First-principles data

formula  symmetry  theory  plasma frequency [eV]  rms Fermi velocity [×10⁵ m/s]  resistivity times mean free path [×10⁻¹⁶ Ω m²]  lowest plasma frequency [eV]  highest plasma frequency [eV]  resistivity times mean free path along best axis [×10⁻¹⁶ Ω m²]
Ba-Ag-Bi compound Ba<sub>5</sub>Ag<sub>2</sub>Bi  I4/mcm  r2SCAN meta-GGA  1.41  2.47  65.6  1.05  1.56  55.1
Mn-Fe-Al compound Mn<sub>2</sub>FeAl  Pmm2  r2SCAN meta-GGA  3.45  3.33  16.2  0.89  4.29  10.6
cerium palladium arsenide CePdAs  P6<sub>3</sub>/mmc  r2SCAN meta-GGA  0.66  1.79  259  0.59  0.70  250
niobium palladium telluride Nb<sub>2</sub>PdTe<sub>6</sub>  C2/m  r2SCAN+rVV10  1.93  4.00  56.7  0.70  2.88  27.3
TbGa3  P63/mmc  r2SCAN meta-GGA  4.59  7.99  19.7  3.54  6.18  11.3
Y-Ag-Ga compound YAg<sub>2</sub>Ga<sub>2</sub>  P4/nmm  r2SCAN meta-GGA  5.55  7.13  12.0  4.92  5.83  10.6
CeNiAl4  Cmcm  r2SCAN meta-GGA  2.21  2.42  28.7  2.00  2.50  23.3
La-Ru-Cu compound La<sub>2</sub>RuCu<sub>3</sub>  Cm  r2SCAN meta-GGA  2.47  3.33  28.0  2.00  2.98  19.6
ScHf2Ni2  P4/mbm  r2SCAN meta-GGA  2.67  2.34  17.4  2.61  2.78  15.6
Mg-Zr compound Mg<sub>15</sub>Zr  P-6m2  r2SCAN meta-GGA  3.84  5.42  20.5  3.22  4.12  18.2
lanthanum ruthenium aluminum germanide La<sub>3</sub>RuAl<sub>3</sub>Ge<sub>2</sub>  P-62m  r2SCAN meta-GGA  2.47  3.35  28.7  2.28  2.81  20.1
Ti4InC2Bi  P-6m2  r2SCAN meta-GGA  3.88  4.88  17.1  1.39  4.65  12.1
Y-Pt-Ga compound Y<sub>3</sub>Pt<sub>4</sub>Ga<sub>2</sub>  C2/m  r2SCAN meta-GGA  3.95  4.97  16.8  2.82  5.22  10.6
Hf-Cr-Ir compound HfCrIr<sub>2</sub>  P4/mmm  r2SCAN meta-GGA  4.56  5.41  14.0  4.00  4.81  13.3
Ni-Pt-Cu compound Ni<sub>2</sub>PtCu<sub>5</sub>  I4/mmm  r2SCAN meta-GGA  4.60  4.45  12.0  4.25  4.76  11.0
Ca<sub>3</sub>Pd<sub>9</sub>B<sub>2</sub>Bi  P-3m1  r2SCAN meta-GGA  2.07  4.49  55.6  1.99  2.11  53.8
VRuRh  P63/mmc  r2SCAN meta-GGA  4.03  3.63  13.8  3.67  4.66  11.2
Pd3Cu4Ag  I4/mmm  r2SCAN meta-GGA  5.57  8.39  13.6  5.51  5.70  12.9
CaAu3Al3  P21/m  r2SCAN meta-GGA  4.11  5.84  18.2  3.56  4.83  13.5
Pd6Cu5Bi  Cmmm  r2SCAN meta-GGA  4.68  6.53  15.3  3.92  5.56  11.5
strontium zinc silicide SrZn<sub>2</sub>Si<sub>2</sub>  I4/mmm  r2SCAN meta-GGA  4.09  9.11  27.6  3.30  4.43  24.6
cobalt palladium selenide CoPd<sub>5</sub>Se  P4/mmm  r2SCAN meta-GGA  2.92  3.58  23.6  2.81  3.13  22.7
V<sub>4</sub>ZnGeN<sub>2</sub>  P-6m2  r2SCAN meta-GGA  2.68  2.66  20.6  1.09  3.19  14.9
Pd-Zn-In compound Pd<sub>2</sub>ZnIn  P4/mmm  r2SCAN meta-GGA  7.55  9.74  8.75  7.27  8.08  8.74